Simulation summary

monoclinic InNbP2I2 (space group P2/m, No. 10), at 4.5 GPa by optB88-vdW -> electronic DOS in a window of about ±0.2 eV centered on the Fermi energy 0.485 states/eV per atom
tetragonal YMnSi (space group P4/nmm, No. 129) by RPBE -> electronic DOS in a window of about ±0.2 eV centered on the Fermi energy 0.716 states/eV per atom, spin polarization near E_F -45.04 %, largest single-site spin moment (m_max) 2.001 Bohr magnetons
rhombohedral NbMoN2 (space group R-3m, No. 166) by r²SCAN -> electronic DOS in a window of about ±0.2 eV centered on the Fermi energy 0.662 states/eV per atom, average band velocity magnitude at E_F 5.461 10⁵ m/s
orthorhombic TaW2CN2 (space group Amm2, No. 38) by GGA-PBE -> electronic DOS in a window of about ±0.2 eV centered on the Fermi energy 0.333 states/eV per atom
ordered NbS0.5Se1.5, two-dimensional crystal by GGA-PBE -> electronic DOS in a window of about ±0.2 eV centered on the Fermi energy 0.807 states/eV per atom
Zr2CN (space group Pmmn) by revTPSS (remark: doubtful: the k-mesh, or the interpolation on it, may be too coarse) -> electronic DOS in a window of about ±0.2 eV centered on the Fermi energy 0.215 states/eV per atom
rhombohedral Fe2O3 (space group R-3c, No. 167), +1% uniaxial strain along [11-20] by GGA-PBE -> electronic DOS in a window of about ±0.2 eV centered on the Fermi energy 0.753 states/eV per atom, spin polarization near E_F -97.64 %, largest single-site spin moment (m_max) 0.944 Bohr magnetons, E(ε) − E(0) -0.390 meV atom⁻¹, σ (uniaxial, tension positive) 0.712 GPa; vs measured: unstrained Fe2O3 (α, corundum, R-3c): ordered moment 5 μB (for Fe)
Ni3Au3Sn2 (space group R-3m), +1% biaxial strain in the (10-10) plane by GGA-PBEsol -> electronic DOS in a window of about ±0.2 eV centered on the Fermi energy 0.463 states/eV per atom, E(ε) − E(0) 0.178 meV atom⁻¹, average of the two in-plane principal stresses (tension taken as positive) 0.288 GPa
CoPtCu (space group P3m1), -0.8% biaxial strain in the (0001) plane by GGA-PBEsol -> electronic DOS in a window of about ±0.2 eV centered on the Fermi energy 0.896 states/eV per atom, average band velocity magnitude at E_F 3.797 10⁵ m/s, spin polarization near E_F -62.12 %, largest single-site spin moment (m_max) 1.749 Bohr magnetons, E(ε) − E(0) 2.502 meV atom⁻¹, average of the two in-plane principal stresses (tension taken as positive) -3.702 GPa
monoclinic W3Ta5 (space group P2/m, No. 10) by r²SCAN -> electronic DOS in a window of about ±0.2 eV centered on the Fermi energy 0.733 states/eV per atom
hexagonal ordered Sn0.25Si0.25Ge0.5 (space group P6_3mc, No. 186), +1.6% biaxial strain in the (0001) plane by r²SCAN -> electronic DOS in a window of about ±0.2 eV centered on the Fermi energy 0.028 states/eV per atom, E(ε) − E(0) 6.166 meV atom⁻¹, average of the two in-plane principal stresses (tension taken as positive) 2.369 GPa
trigonal MnVAs2 (space group P-3m1, No. 164) by AM05 -> electronic DOS in a window of about ±0.2 eV centered on the Fermi energy 0.809 states/eV per atom, average band velocity magnitude at E_F 2.626 10⁵ m/s, spin polarization near E_F -17.37 %, largest single-site spin moment (m_max) 2.404 Bohr magnetons